{"formula": "Zr2TiZn3", "case": "(101) film, about 12 Å thick ({310} on the underlying cubic axes), with Mg for the outermost Zn", "xc": "PBEsol", "spin polarization near the Fermi level [%]": -12.82, "largest atomic spin magnetic moment [μ_B]": 0.426}
{"formula": "SrCo₂Ga₂(100) slab", "sg": "No. 139", "case": "slab thickness = 4.1 Å", "xc": "r2SCAN", "remark": "doubtful", "spin polarization near the Fermi level [%]": 3.62}